Ru(0001) surface step N2H4(a) → NH2NH(a) + H(a) (1.9 MeCp/nm² preadsorbed), surface cell area 1.59 nm² / r2SCAN+rVV10//rev-vdW-DF2 (remark: the same calculation in rev-vdW-DF2 missed its lab check on clean surfaces' barriers) / activation barrier relative to the adsorbed reactant: 0.67 eV / transition-state energy relative to the separately adsorbed products: 1.79 eV
BF* + * → B* + F* on Rh(100), with * a surface site / optB88-vdW//rev-vdW-DF2 (remark: the same calculation in rev-vdW-DF2 missed its lab check) / activation barrier relative to the adsorbed reactant: 1.74 eV